Calculated properties

TaNbC in P3m1, substitutional tungsten on the niobium site, site fraction 1/9 by PBEsol => density of states within about 0.4 eV of the Fermi level 0.355 states/eV per atom
HfZrTiSe6 in P3m1, Sb substituting for Zr, 1 in 4 by PBE+D3(BJ) => density of states within about 0.4 eV of the Fermi level 0.275 states/eV per atom
δ-WN in P-6m2, Mo substituting for W, 25% Mo by PBE => density of states within about 0.4 eV of the Fermi level 0.520 states/eV per atom
ordered W$_{0.5}$Mo$_{0.5}$Si$_{2}$ in C2/m, neutral molybdenum on the tungsten site, 36-site supercell by PBE => density of states within about 0.4 eV of the Fermi level 0.122 states/eV per atom
Ti$_{3}$VC$_{2}$N$_{2}$ in R3m, substitutional sulfur on the carbon site (next to 3 Ti and 3 V), with 12.5% sulfur by optB88-vdW => density of states within about 0.4 eV of the Fermi level 0.365 states/eV per atom
HfMoSe3Te in P3m1, chromium incorporated on the molybdenum sublattice, substitution level 1/4 by vdW-DF (remark: doubtful) => density of states within about 0.4 eV of the Fermi level 0.462 states/eV per atom
Si$_{4}$Ge$_{3}$C in P$\bar{4}$3m by GFN1-xTB (tight binding) => density of states within about 0.4 eV of the Fermi level 0.160 states/eV per atom
L12 MnPt$_{3}$, neutral manganese-site vacancy, 32-site supercell by PW91 => density of states within about 0.4 eV of the Fermi level 0.888 states/eV per atom, spin polarisation near the Fermi level 23.82 %, net spin moment of the cell 28.77 μB, largest spin moment on one atom 3.861 μB
Hf4Ti4Si5 in Cmmm, Ga substituting for Si (site 2 of 4), 1 in 10 by PBE => density of states within about 0.4 eV of the Fermi level 0.889 states/eV per atom
Re$_{2}$Al in I4/mmm, substitutional titanium on the rhenium site, site fraction 1/18 by revPBE => density of states within about 0.4 eV of the Fermi level 0.442 states/eV per atom
A15 Nb$_{3}$Pt by r2SCAN (remark: doubtful) => density of states within about 0.4 eV of the Fermi level 0.990 states/eV per atom
CoNiSi$_{4}$ in R$\bar{3}$m, substitutional germanium on the silicon site (4-fold site), with 6.25% germanium by rSCAN => density of states within about 0.4 eV of the Fermi level 0.186 states/eV per atom